Computed values

Compound	Case	Method	Remark	Result
amorphous In-Ga-Zn oxide (In:Ga:Zn = 1:3:6)	Zn atom (bonded to 4 O; 2.43 Å from the defect) at interstitial H (charge -1; as a hydroxyl; nearest metals Zn at 2.4 Å, Zn at 2.4 Å, Zn at 2.6 Å, Ga at 2.7 Å and Ga at 2.8 Å)	LAK on r²SCAN geometries	such values missed their lab check; a learned potential made the glass; metals trap two of the electrons, and in HSE06 such forms are almost never as stable as charge +1; includes a lasting rearrangement of the glass	⁶⁷Zn NQCC (C_Q) 24.8 MHz
low-density a-InGaZnO4 model with ρ = 5.53 g·cm⁻³	Zn atom (bonded to 5 O at 1.99 to 2.32 Å), pristine, quenched model 1	r²SCAN with semicore states	such values missed their lab check; a learned potential made the glass	⁶⁷Zn NQCC (C_Q) 29.3 MHz
amorphous InZnO_x (In/Zn = 1/3)	Zn atom (bonded to 4 O at 1.89 to 2.05 Å), pristine, quenched model 4	LAK on r²SCAN geometries	such values missed their lab check; a learned potential made the glass	⁶⁷Zn NQCC (C_Q) 24.1 MHz
amorphous 1:2:1 indium-gallium-zinc oxide	Zn atom (bonded to 4 O at 1.91 to 2.10 Å), pristine, quenched model 4	r²SCAN	such values missed their lab check; a learned potential made the glass	⁶⁷Zn NQCC (C_Q) -26.4 MHz; electric field gradient asymmetry parameter 0.34
amorphous 1:3:2 indium-gallium-zinc oxide	Zn atom (bonded to 4 O; 3.87 Å from the defect) at an O vacancy holding one H (charge +1; as H on metal; the missing O was bonded to 1 In and 2 Ga; nearest metals Ga at 1.9 Å, Ga at 1.9 Å, In at 2.7 Å, Zn at 3.4 Å and In at 3.5 Å)	r²SCAN	such values missed their lab check; a learned potential made the glass	⁶⁷Zn NQCC (C_Q) -28.1 MHz; electric field gradient asymmetry parameter 0.36
amorphous In-Ga-Zn oxide (In:Ga:Zn = 1:1:4)	Zn atom (bonded to 4 O; 3.39 Å from the defect) at an O vacancy holding one H (charge +1; as H on metal; the missing O was bonded to 1 In, 1 Ga and 2 Zn; nearest metals Ga at 1.9 Å, Zn at 2.0 Å, In at 2.5 Å, Zn at 2.6 Å and Zn at 3.3 Å)	HSE06 on r²SCAN geometries	such values missed their lab check; a learned potential made the glass	⁶⁷Zn NQCC (C_Q) 25.4 MHz
amorphous 2:1:3 indium-gallium-zinc oxide	Zn atom (bonded to 4 O; 3.37 Å from the defect) at an O vacancy (charge 0; the missing O was bonded to 2 In, 1 Ga and 1 Zn; nearest metals In at 1.9 Å, In at 2.2 Å, Ga at 2.4 Å, Zn at 3.0 Å and Zn at 3.4 Å)	r²SCAN	such values missed their lab check; a learned potential made the glass; includes a lasting rearrangement of the glass	⁶⁷Zn NQCC (C_Q) 21.2 MHz; electric field gradient asymmetry parameter 0.64
amorphous In-Ga-Zn oxide (In:Ga:Zn = 2:1:1)	Zn atom (bonded to 4 O and 1 H; to 4 O without the defect; 1.88 Å from the defect) at an O vacancy holding one H (charge -1; as H on metal; the missing O was bonded to 3 In and 1 Zn; nearest metals In at 2.0 Å, In at 2.1 Å, Zn at 2.3 Å, In at 2.5 Å and Zn at 3.3 Å)	LAK on r²SCAN geometries	such values missed their lab check; a learned potential made the glass; it may ionize in a larger cell; metals trap two of the electrons, and in HSE06 such forms are almost never as stable as charge +1; includes a lasting rearrangement of the glass	⁶⁷Zn NQCC (C_Q) -22.8 MHz
amorphous 3:2:1 indium-gallium-zinc oxide	Zn atom (bonded to 4 O; 3.87 Å from the defect) at an O vacancy holding one H (charge -1; as H on metal; the missing O was bonded to 2 In and 1 Zn; nearest metals In at 2.0 Å, Zn at 2.3 Å, In at 2.5 Å, Ga at 2.8 Å and Ga at 3.4 Å)	r²SCAN	such values missed their lab check; a learned potential made the glass; it may ionize in a larger cell; metals trap two of the electrons, and in HSE06 such forms are almost never as stable as charge +1	⁶⁷Zn NQCC (C_Q) 24.1 MHz; electric field gradient asymmetry parameter 0.33
amorphous 2:1:2 indium-gallium-zinc oxide	Zn atom (bonded to 4 O; 3.69 Å from the defect) at an O vacancy (charge 0; the missing O was bonded to 1 In, 1 Ga and 1 Zn; nearest metals Ga at 1.5 Å, Zn at 1.6 Å, In at 2.2 Å, Zn at 3.3 Å and Zn at 3.4 Å)	r²SCAN	such values missed their lab check; a learned potential made the glass	⁶⁷Zn NQCC (C_Q) 16.9 MHz; electric field gradient asymmetry parameter 0.57
amorphous 3:1:2 indium-gallium-zinc oxide	Zn atom (bonded to 4 O; 3.59 Å from the defect) at an O vacancy holding one H (charge -1; as H on metal; the missing O was bonded to 3 In; nearest metals In at 1.5 Å, In at 2.2 Å, Ga at 2.5 Å, In at 2.7 Å and In at 3.5 Å)	LAK on r²SCAN geometries	such values missed their lab check; a learned potential made the glass; it may ionize in a larger cell; metals trap two of the electrons, and in HSE06 such forms are almost never as stable as charge +1; includes a lasting rearrangement of the glass	⁶⁷Zn NQCC (C_Q) 15.3 MHz
amorphous 2:3:1 indium-gallium-zinc oxide	Zn atom (bonded to 4 O at 1.90 to 2.09 Å), pristine, quenched model 1	r²SCAN	such values missed their lab check; a learned potential made the glass	⁶⁷Zn NQCC (C_Q) 25.6 MHz; electric field gradient asymmetry parameter 0.59
amorphous InZnO_x (In/Zn = 1/5)	Zn atom (bonded to 5 O; 3.66 Å from the defect) at an O vacancy holding one H (charge -1; as H on metal; the missing O was bonded to 4 Zn; nearest metals Zn at 1.8 Å, Zn at 1.9 Å, Zn at 2.4 Å, Zn at 2.6 Å and Zn at 3.2 Å)	r²SCAN	such values missed their lab check; a learned potential made the glass; it may ionize in a larger cell; metals trap two of the electrons, and in HSE06 such forms are almost never as stable as charge +1	⁶⁷Zn NQCC (C_Q) -12.9 MHz; electric field gradient asymmetry parameter 0.80
amorphous InZnO_x (In/Zn = 1/2)	Zn atom (bonded to 4 O; to 5 O without the defect; 2.33 Å from the defect) at interstitial H (charge -1; as H on metal; nearest metals Zn at 1.6 Å, Zn at 1.8 Å, Zn at 2.3 Å, Zn at 3.1 Å and In at 3.3 Å)	r²SCAN	such values missed their lab check; a learned potential made the glass; usually not the lowest form at this charge; includes a lasting rearrangement of the glass	⁶⁷Zn NQCC (C_Q) 17.7 MHz; electric field gradient asymmetry parameter 0.69
amorphous In-Ga-Zn oxide (In:Ga:Zn = 4:2:3)	Zn atom (bonded to 4 O; 3.28 Å from the defect) at an O vacancy holding two H (charge 0; as two H on metals; the missing O was bonded to 3 In and 1 Zn; nearest metals Zn at 2.1 Å, In at 2.2 Å, In at 2.3 Å, In at 2.5 Å and Zn at 3.1 Å)	r²SCAN	such values missed their lab check; a learned potential made the glass	⁶⁷Zn NQCC (C_Q) 15.5 MHz; electric field gradient asymmetry parameter 0.60
amorphous InZnO_x (In/Zn = 5/1)	Zn atom (bonded to 4 O at 1.86 to 2.05 Å), pristine, quenched model 2	r²SCAN with semicore states	such values missed their lab check; a learned potential made the glass	⁶⁷Zn NQCC (C_Q) 29.5 MHz